First-principles data

1. La2Ru2GeSi (P4mm), at 6 GPa: DFT (PBEsol) density of electronic states g(E) within roughly 0.2 eV on either side of the Fermi level 0.755 states/eV per atom
2. scheelite-type LaAsO<sub>4</sub>: r2SCAN+D3(BJ)-ATM lowest zone-center optical phonon frequency (negative if imaginary) 112.5 cm⁻¹, mean electronic dielectric constant ε<sub>∞</sub> 3.733, n<sub>∞</sub> (orientational average) 1.932, birefringence Δn (n<sub>e</sub> − n<sub>o</sub>) -0.015
3. hexagonal PdPtGe (No. 186): HSE06 hybrid DFT density of electronic states g(E) within roughly 0.2 eV on either side of the Fermi level 0.266 states/eV per atom
4. tetragonal ScInAl<sub>2</sub>N<sub>4</sub> (No. 115), under an applied pressure of 2.5 GPa: DFT (PBEsol) lowest zone-center optical phonon frequency (negative if imaginary) 116.2 cm⁻¹